Computed values

With DFT-r2SCAN, we obtain for an In atom (with a share of the trapped electrons; neighbours O at 2.22, 2.22, 2.25, 2.50 and 2.58 Å; nearest metal In at 2.86 Å; 1.9 Å from the defect) at an O vacancy (charge 0; the missing O was bonded to 2 In and 2 Zn; nearest metals In at 1.9 Å, In at 1.9 Å, Zn at 2.2 Å, Zn at 2.3 Å and Ga at 3.4 Å) in a-InGaZnO4 model prepared by cooling at 3 K/ps (remark: a learned potential made the glass) a gain of s electrons in the atom's sphere (relative to the same atom without the defect) of 0.14. With DFT-r2SCAN, we obtain for an In atom (with a share of the trapped electrons; neighbours O at 2.19, 2.20, 2.25, 2.33 and 2.50 Å; nearest metal In at 2.95 Å; 2.49 Å from the defect) at an O vacancy holding one H (charge -1; as H on metal; the missing O was bonded to 1 In, 1 Ga and 1 Zn; nearest metals In at 1.9 Å, Ga at 2.0 Å, Zn at 2.4 Å, In at 2.5 Å and Ga at 3.0 Å) in amorphous In-Ga-Zn oxide (In:Ga:Zn = 3:2:1) (remark: a learned potential made the glass; it may ionize in a larger cell; metals trap two of the electrons, and in HSE06 such forms are almost never as stable as charge +1; includes a lasting rearrangement of the glass) a gain of s electrons in the atom's sphere (relative to the same atom without the defect) of 0.08. With DFT-r2SCAN, we obtain for an In atom (with a share of the trapped electrons; neighbours O at 2.08, 2.19 and 2.26 Å; nearest metal Zn at 2.62 Å; 3.16 Å from the defect) at interstitial H (charge -1; as a hydroxyl; nearest metals Zn at 2.4 Å, Zn at 2.5 Å, Zn at 2.5 Å, Zn at 2.5 Å and In at 3.1 Å) in amorphous In-Zn oxide (In:Zn = 1:2) (remark: a learned potential made the glass; it may ionize in a larger cell; metals trap two of the electrons, and in HSE06 such forms are almost never as stable as charge +1; includes a lasting rearrangement of the glass) a gain of s electrons in the atom's sphere (relative to the same atom without the defect) of 0.20. With DFT-r2SCAN, we obtain for a Ga atom (with a share of the trapped electrons; neighbours O at 1.90, 1.91 and 1.92 Å; nearest metal Ga at 2.55 Å; 1.57 Å from the defect) at an O vacancy (charge 0; the missing O was bonded to 2 In and 2 Ga; nearest metals Ga at 1.6 Å, Ga at 1.7 Å, In at 2.6 Å, In at 2.8 Å and Ga at 3.4 Å) in amorphous In-Ga mixed oxide with a molar In-to-Ga ratio of 2:1 (remark: a learned potential made the glass; includes a lasting rearrangement of the glass) a gain of s electrons in the atom's sphere (relative to the same atom without the defect) of 0.07. With DFT-r2SCAN, we obtain for a Ga atom (with a share of the trapped electrons; neighbours O at 1.87, 1.89 and 1.96 Å; nearest metal Ga at 2.49 Å; 1.41 Å from the defect) at an O vacancy (charge 0; the missing O was bonded to 2 Ga; nearest metals Ga at 1.4 Å, Ga at 1.6 Å, Ga at 2.7 Å, Ga at 3.6 Å and Ga at 3.6 Å) in Ga2O3 in the amorphous phase (remark: a learned potential made the glass) a gain of s electrons in the atom's sphere (relative to the same atom without the defect) of 0.09. Calculations on a Zn atom (with a share of the trapped electrons; neighbours O at 1.93, 2.10 and 2.25 Å; nearest metal Ga at 2.35 Å; 5.42 Å from the defect) at interstitial H (charge -1; as a hydroxyl; nearest metals Zn at 2.5 Å, Ga at 2.6 Å, Ga at 2.6 Å, Zn at 2.7 Å and Zn at 2.9 Å) in amorphous Ga-Zn mixed oxide with a molar Ga-to-Zn ratio of 1:1 with DFT-r2SCAN (remark: a learned potential made the glass; metals trap two of the electrons) yield a gain of s electrons in the atom's sphere (relative to the same atom without the defect) of 0.12. Calculations on an In atom (with a share of the trapped electrons; neighbours O at 2.20, 2.28, 2.29 and 2.38 Å; H at 1.83 Å; nearest metal Ga at 2.63 Å; 1.83 Å from the defect) at an O vacancy with one H 2.8 Å away (charge -1; as H on metal; the missing O was bonded to 1 In, 1 Ga and 2 Zn; the metals nearest to the vacant site are Ga at 1.5 Å, In at 1.8 Å, Zn at 2.7 Å, Zn at 2.9 Å and Zn at 3.0 Å) in amorphous In-Ga-Zn oxide (In:Ga:Zn = 3:1:2) with DFT-r2SCAN (remark: a learned potential made the glass; it may ionize in a larger cell; metals trap two of the electrons, and in HSE06 such forms are almost never as stable as charge +1) yield a gain of s electrons in the atom's sphere (relative to the same atom without the defect) of 0.08. With DFT-r2SCAN, we obtain for a Zn atom (with a share of the trapped electrons; neighbours O at 2.03 and 2.05 Å; nearest metal Zn at 2.64 Å; 2.63 Å from the defect) at interstitial H (charge -1; as a hydroxyl; nearest metals Zn at 2.4 Å, Zn at 2.6 Å, Zn at 2.6 Å, Zn at 2.6 Å and Zn at 2.7 Å) in amorphous Ga-Zn mixed oxide with a molar Ga-to-Zn ratio of 1:2 (remark: a learned potential made the glass; metals trap two of the electrons, and in HSE06 such forms are almost never as stable as charge +1; includes a lasting rearrangement of the glass) a gain of s electrons in the atom's sphere (relative to the same atom without the defect) of 0.07. With DFT-r2SCAN, we obtain for a Zn atom (with a share of the trapped electrons; neighbours O at 1.90 and 2.01 Å; nearest metal In at 2.55 Å; 1.17 Å from the defect) at an O vacancy (charge 0; the missing O was bonded to 1 In and 2 Zn; nearest metals Zn at 1.2 Å, In at 1.8 Å, Zn at 2.5 Å, Zn at 3.3 Å and Zn at 3.3 Å) in In-Ga-Zn oxide (amorphous, 2:1:3 metal atomic ratio) (remark: a learned potential made the glass) a gain of s electrons in the atom's sphere (relative to the same atom without the defect) of 0.11. With DFT-r2SCAN, we obtain for an In atom (with a share of the trapped electrons; neighbours O at 2.17, 2.20, 2.25 and 2.36 Å; nearest metal Ga at 2.66 Å; 4.73 Å from the defect) at an O vacancy holding one H (charge -1; as H on metal; the missing O was bonded to 1 In, 1 Ga and 1 Zn; nearest metals Zn at 1.5 Å, In at 2.1 Å, Ga at 2.5 Å, Zn at 3.3 Å and Zn at 3.4 Å) in In-Ga-Zn oxide (amorphous, 5:1:3 metal atomic ratio) (remark: a learned potential made the glass; it may ionize in a larger cell; metals trap two of the electrons, and in HSE06 such forms are almost never as stable as charge +1) a gain of s electrons in the atom's sphere (relative to the same atom without the defect) of 0.15. Calculations on a Ga atom (with a share of the trapped electrons; neighbours O at 1.84, 1.90 and 1.93 Å; nearest metal Ga at 2.62 Å; 1.62 Å from the defect) at an O vacancy with one H 2.3 Å away (charge -1; as H on metal; the missing O was bonded to 1 In and 3 Ga; the metals nearest to the vacant site are Ga at 1.6 Å, Ga at 1.7 Å, Ga at 2.3 Å, In at 2.7 Å and Ga at 3.3 Å) in amorphous In-Ga oxide (In:Ga = 1:2) with DFT-r2SCAN (remark: a learned potential made the glass; metals trap two of the electrons, and in HSE06 such forms are almost never as stable as charge +1) yield a gain of s electrons in the atom's sphere (relative to the same atom without the defect) of 0.06. With DFT-r2SCAN, we obtain for an In atom (with a share of the trapped electrons; neighbours O at 2.14, 2.19, 2.25 and 2.58 Å; H at 2.10 Å; nearest metal Ga at 2.63 Å; 1.72 Å from the defect) at an O vacancy holding one H (charge -1; as H on metal; the missing O was bonded to 1 In and 2 Ga; nearest metals In at 1.7 Å, Ga at 1.9 Å, Ga at 1.9 Å, Ga at 3.2 Å and Ga at 3.6 Å) in In-Ga-Zn oxide (amorphous, 1:4:1 metal atomic ratio) (remark: a learned potential made the glass; metals trap two of the electrons, and in HSE06 such forms are almost never as stable as charge +1) a gain of s electrons in the atom's sphere (relative to the same atom without the defect) of 0.12.